Calculations on interstitial O (charge -2; 1.4 Å into the amorphous SiO2 from the interface; nearest its centre are O at 0.0 Å, Si at 1.6 Å and Hf at 2.0 Å) in a stack of all-amorphous HfO2-on-SiO2 stack with PBEsol on HSE06 geometries (remark: atoms' shifts narrowly missed their lab check; one small model of the interface; includes a wider rearrangement of the stack) yield an initial-state O 1s binding-energy shift caused by the defect (mean over 2 atoms 3.5 Å from the defect's centre) of -0.25 eV, an initial-state Hf 4f binding-energy shift caused by the defect (one atom 3.8 Å from the defect's centre) of -0.32 eV and an initial-state Si 2p binding-energy shift caused by the defect (one atom 4.0 Å from the defect's centre) of -0.49 eV.
With PBEsol on HSE06 geometries, we obtain for an O vacancy (charge +2; 1.9 Å into the amorphous SiO2 from the interface; nearest its centre are O at 1.1 Å, Si at 1.7 Å and O at 2.3 Å) in a stack of orthorhombic Hf0.5Zr0.5O2(100) on amorphous SiO2 (remark: atoms' shifts narrowly missed their lab check; one small model of the interface; the alloy is an ordered stand-in; includes a wider rearrangement of the stack; atoms move off their sites; the defect has rebonded away from its first site) an initial-state O 1s binding-energy shift caused by the defect (one atom 2.7 Å from the defect's centre) of 0.24 eV, an initial-state Si 2p binding-energy shift caused by the defect (one atom 2.9 Å from the defect's centre) of 0.46 eV, an initial-state O 1s binding-energy shift caused by the defect (one atom 3.0 Å from the defect's centre) of 0.32 eV, an initial-state O 1s binding-energy shift caused by the defect (one atom 3.2 Å from the defect's centre, the 3rd highest in value of 3 sorts there) of 0.34 eV, an initial-state O 1s binding-energy shift caused by the defect (one atom 3.2 Å from the defect's centre, the 2nd highest in value of 3 sorts there) of 0.68 eV and an initial-state O 1s binding-energy shift caused by the defect (one atom 3.2 Å from the defect's centre, the highest in value of 3 sorts there) of 0.84 eV.
With PBEsol on HSE06 geometries, we obtain for an O vacancy (charge +2; 0.5 Å into the amorphous Al2O3 from the interface; nearest its centre are O at 1.5 Å, Al at 2.0 Å and O at 2.0 Å) in a stack of amorphous ZrO2 on amorphous Al2O3 (remark: atoms' shifts narrowly missed their lab check; one small model of the interface; includes a wider rearrangement of the stack) an initial-state O 1s binding-energy shift caused by the defect (one atom 1.5 Å from the defect's centre) of -0.03 eV, an initial-state Al 2p binding-energy shift caused by the defect (one atom 2.0 Å from the defect's centre) of 0.33 eV, an initial-state O 1s binding-energy shift caused by the defect (one atom 2.0 Å from the defect's centre) of 0.58 eV, an initial-state Zr 3d binding-energy shift caused by the defect (one atom 2.1 Å from the defect's centre) of 0.41 eV, an initial-state Al 2p binding-energy shift caused by the defect (one atom 2.6 Å from the defect's centre) of -0.26 eV and an initial-state O 1s binding-energy shift caused by the defect (one atom 2.7 Å from the defect's centre) of 0.21 eV.
With PBEsol on HSE06 geometries, we obtain for an O vacancy with added 2 H (charge +4; 1.0 Å into the amorphous InGaZn4O7 from the interface; nearest its centre are In at 2.1 Å, H at 2.1 Å and O at 2.3 Å) in a stack of amorphous HfO2 on amorphous InGaZn4O7 (remark: atoms' shifts narrowly missed their lab check; one small model of the interface; includes a wider rearrangement of the stack; the passivant doesn't stay bonded at the defect) an initial-state O 1s binding-energy shift caused by the defect (one atom 3.4 Å from the defect's centre) of 1.22 eV, an initial-state Zn 2p binding-energy shift caused by the defect (one atom 4.1 Å from the defect's centre) of 0.93 eV, an initial-state O 1s binding-energy shift caused by the defect (one atom 4.4 Å from the defect's centre) of 0.52 eV, an initial-state O 1s binding-energy shift caused by the defect (one atom 4.5 Å from the defect's centre) of 0.58 eV, an initial-state Hf 4f binding-energy shift caused by the defect (one atom 4.6 Å from the defect's centre) of 0.52 eV and an initial-state In 3d binding-energy shift caused by the defect (one atom 4.7 Å from the defect's centre) of 0.67 eV.
With PBEsol on HSE06 geometries, we obtain for a Si dangling bond (backed by one Ge, one O and one Si) (charge -1; at the Si0.5Ge0.5/SiO2 interface at the channel's lower face; nearest its centre are Si at 0.0 Å, O at 1.7 Å and Si at 2.4 Å) in a stack of HfO2/SiO2 on s-Si0.5Ge0.5(001) (pseudomorphic to Si) (remark: atoms' shifts narrowly missed their lab check; one small model of the interface; the alloy is an ordered stand-in) an initial-state O 1s binding-energy shift caused by the defect (one atom 4.2 Å from the defect's centre) of -0.15 eV, an initial-state Ge 2p binding-energy shift caused by the defect (one atom 4.3 Å from the defect's centre) of -0.27 eV and an initial-state O 1s binding-energy shift caused by the defect (mean over 2 atoms 4.3 Å from the defect's centre) of -0.23 eV.
Calculations on an O vacancy (4.5 Å into the monoclinic HfO2(001) from the electrode's outer plane; nearest its centre are Hf at 2.0 Å, Hf at 2.1 Å and Hf at 2.1 Å) in a stack of TiN(111)/m-HfO2(001)/TiN(111) stack with PBEsol on r2SCAN geometries (remark: atoms' shifts narrowly missed their lab check; one small model of the interface) yield an initial-state O 1s binding-energy shift caused by the defect (one atom 2.9 Å from the defect's centre) of 0.07 eV, an initial-state O 1s binding-energy shift caused by the defect (mean over 2 atoms 3.0 Å from the defect's centre) of 0.03 eV, an initial-state O 1s binding-energy shift caused by the defect (one atom 3.1 Å from the defect's centre, the lower in value of 2 sorts there) of -0.01 eV, an initial-state O 1s binding-energy shift caused by the defect (one atom 3.1 Å from the defect's centre, the higher in value of 2 sorts there) of 0.09 eV, an initial-state Hf 4f binding-energy shift caused by the defect (one atom 3.2 Å from the defect's centre) of 0.07 eV and an initial-state O 1s binding-energy shift caused by the defect (mean over 2 atoms 3.4 Å from the defect's centre) of -0.01 eV.
With PBEsol on HSE06 geometries, we obtain for an O vacancy (charge +2; 0.5 Å into the amorphous Al2O3 from the interface; nearest its centre are O at 1.6 Å, Al at 1.8 Å and O at 2.1 Å) in a stack of all-amorphous Al2O3-on-SiO2 stack (remark: atoms' shifts narrowly missed their lab check; one small model of the interface; includes a wider rearrangement of the stack) an initial-state O 1s binding-energy shift caused by the defect (one atom 2.8 Å from the defect's centre) of 0.02 eV, an initial-state O 1s binding-energy shift caused by the defect (one atom 3.0 Å from the defect's centre) of 1.30 eV, an initial-state O 1s binding-energy shift caused by the defect (one atom 3.1 Å from the defect's centre) of 0.43 eV, an initial-state O 1s binding-energy shift caused by the defect (one atom 3.2 Å from the defect's centre) of 0.69 eV, an initial-state Al 2p binding-energy shift caused by the defect (one atom 3.2 Å from the defect's centre) of 0.88 eV and an initial-state Si 2p binding-energy shift caused by the defect (one atom 3.4 Å from the defect's centre) of 0.19 eV.
With PBEsol on HSE06 geometries, we obtain for interstitial H (charge +1; 1.5 Å into the amorphous SiO2 from the Si/SiO2 interface at the channel's lower face; nearest its centre are H at 0.0 Å, O at 1.0 Å and O at 2.0 Å) in a stack of HfO2 on Si(110) with an interfacial SiO2 layer (remark: atoms' shifts narrowly missed their lab check; one small model of the interface) an initial-state O 1s binding-energy shift caused by the defect (one atom 1.0 Å from the defect's centre) of 2.75 eV, an initial-state O 1s binding-energy shift caused by the defect (one atom 2.0 Å from the defect's centre) of 0.83 eV, an initial-state Si 2p binding-energy shift caused by the defect (one atom 2.3 Å from the defect's centre) of 1.00 eV, an initial-state Si 2p binding-energy shift caused by the defect (one atom 2.4 Å from the defect's centre) of 0.84 eV, an initial-state O 1s binding-energy shift caused by the defect (one atom 2.7 Å from the defect's centre) of 0.63 eV and an initial-state O 1s binding-energy shift caused by the defect (one atom 2.8 Å from the defect's centre) of 0.40 eV.
With PBEsol on r2SCAN geometries, we obtain for interstitial O (1.2 Å outside the electrode's outer plane; nearest its centre are O at 0.0 Å, W at 2.0 Å and W at 2.1 Å) in a stack of amorphous SiO2 sandwiched between W(110) electrodes with 1.8 additional O atoms/nm² (remark: atoms' shifts narrowly missed their lab check; one small model of the interface; the stack has a lower, rebuilt form) an initial-state O 1s binding-energy shift caused by the defect (one atom 3.1 Å from the defect's centre) of -0.09 eV, an initial-state Si 2p binding-energy shift caused by the defect (one atom 3.1 Å from the defect's centre) of -0.11 eV, an initial-state Si 2p binding-energy shift caused by the defect (one atom 3.2 Å from the defect's centre) of -0.09 eV, an initial-state O 1s binding-energy shift caused by the defect (mean over 2 atoms 3.2 Å from the defect's centre) of -0.08 eV, an initial-state W 4f binding-energy shift caused by the defect (one atom 3.3 Å from the defect's centre) of -0.08 eV and an initial-state O 1s binding-energy shift caused by the defect (one atom 3.4 Å from the defect's centre) of -0.10 eV.
With PBEsol on HSE06 geometries, we obtain for interstitial H (charge +1; 0.3 Å into the amorphous Al2O3 from the interface; nearest its centre are H at 0.0 Å, O at 1.0 Å and H at 2.2 Å) in a stack of Al2O3 film on the As-terminated In0.5Ga0.5As(001) substrate (remark: atoms' shifts narrowly missed their lab check; one small model of the interface; the alloy is an ordered stand-in; includes a wider rearrangement of the stack) an initial-state O 1s binding-energy shift caused by the defect (one atom 3.6 Å from the defect's centre) of 0.33 eV, an initial-state As 3d binding-energy shift caused by the defect (one atom 3.6 Å from the defect's centre) of 0.30 eV and an initial-state As 3d binding-energy shift caused by the defect (one atom 4.0 Å from the defect's centre) of 0.19 eV.
Calculations on an O vacancy with 2 N in place of 2 O beside it (charge +2; 0.6 Å into the amorphous Al2O3 from the interface; nearest its centre are N at 0.5 Å, N at 1.1 Å and Al at 1.8 Å) in a stack of all-amorphous Al2O3-on-InGaZnO4 stack with PBEsol on HSE06 geometries (remark: atoms' shifts narrowly missed their lab check; one small model of the interface; includes a wider rearrangement of the stack; an unsure alignment; atoms move off their sites) yield an initial-state O 1s binding-energy shift caused by the defect (one atom 3.5 Å from the defect's centre, the 3rd highest in value of 3 sorts there) of 0.01 eV, an initial-state O 1s binding-energy shift caused by the defect (one atom 3.5 Å from the defect's centre, the 2nd highest in value of 3 sorts there) of 0.26 eV, an initial-state O 1s binding-energy shift caused by the defect (one atom 3.5 Å from the defect's centre, the highest in value of 3 sorts there) of 0.36 eV, an initial-state O 1s binding-energy shift caused by the defect (one atom 3.6 Å from the defect's centre) of 0.59 eV, an initial-state O 1s binding-energy shift caused by the defect (one atom 3.7 Å from the defect's centre) of 0.49 eV and an initial-state O 1s binding-energy shift caused by the defect (one atom 4.0 Å from the defect's centre) of 0.40 eV.
Calculations on interstitial O (charge 0; 0.3 Å into the amorphous Al2O3 from the interface; nearest its centre are O at 0.0 Å, O at 1.5 Å and Al at 1.8 Å) in a stack of all-amorphous Al2O3-on-InGaZn4O7 stack with PBEsol on HSE06 geometries (remark: atoms' shifts narrowly missed their lab check; one small model of the interface) yield an initial-state O 1s binding-energy shift caused by the defect (mean over 2 atoms 2.9 Å from the defect's centre, the lower in value of 2 sorts there) of -0.06 eV, an initial-state O 1s binding-energy shift caused by the defect (one atom 2.9 Å from the defect's centre, the higher in value of 2 sorts there) of 0.08 eV, an initial-state Ga 2p binding-energy shift caused by the defect (one atom 2.9 Å from the defect's centre) of -0.01 eV, an initial-state Al 2p binding-energy shift caused by the defect (one atom 3.0 Å from the defect's centre) of 0.04 eV, an initial-state O 1s binding-energy shift caused by the defect (one atom 3.0 Å from the defect's centre) of -0.07 eV and an initial-state O 1s binding-energy shift caused by the defect (one atom 3.1 Å from the defect's centre, the lower in value of 2 sorts there) of -0.09 eV.
With PBEsol on HSE06 geometries, we obtain for an O vacancy with added 2 H (charge +2; 1.4 Å into the amorphous HfO2 from the interface; nearest its centre are Hf at 1.8 Å, O at 2.0 Å and Si at 2.1 Å) in a stack of Si(001) with an overlayer of HfO2 (remark: atoms' shifts narrowly missed their lab check; one small model of the interface; the passivant doesn't stay bonded at the defect) an initial-state O 1s binding-energy shift caused by the defect (one atom 2.5 Å from the defect's centre) of 0.16 eV, an initial-state O 1s binding-energy shift caused by the defect (one atom 3.2 Å from the defect's centre) of 0.54 eV, an initial-state Hf 4f binding-energy shift caused by the defect (one atom 3.5 Å from the defect's centre) of 0.46 eV, an initial-state Hf 4f binding-energy shift caused by the defect (one atom 3.9 Å from the defect's centre) of 0.46 eV, an initial-state O 1s binding-energy shift caused by the defect (one atom 3.9 Å from the defect's centre) of 0.29 eV and an initial-state O 1s binding-energy shift caused by the defect (one atom 4.3 Å from the defect's centre) of 0.51 eV.